Calculated properties

Calculations on an unsupported (10-10) nanosheet of 6 cation layers taken from the wurtzite polymorph of GaN (P6_3mc) (bare 2×1 supercell of 33 Å² with 1 Sc substituting for Ga, dopants in cation layer 2 from the surface) with LDA on r2SCAN+rVV10 geometries (remark: not checked against measurements) yield a solution energy (taking up rock-salt ScN and giving off wurtzite GaN) of 1.072 eV per Sc and a change on doping in the vacuum-level step (face near the dopants minus far face) of -0.20 eV. Calculations on a slab model of the orthorhombic Pca21 ZrO2 (100) surface (free-standing, 6 cation layers) (c-polar, 1×2 surface cell (51 Å²), clean faces, 2 Sc_Zr + 1 V_O, in the middle of the film) with PBEsol on r2SCAN+rVV10 geometries (remark: not checked against measurements; includes a rearrangement of a face) yield a solution energy (taking up bixbyite Sc2O3 and giving off monoclinic ZrO2) of 0.505 eV per Sc and a magnitude of the change on doping in the vacuum-level step of 0.18 eV.